Simulation summary

At the DFT (r2SCAN) level, PbBiPuO₆ (space group P3̄1c, trigonal) shows a total magnetic moment per atom of 0.00 μB/atom.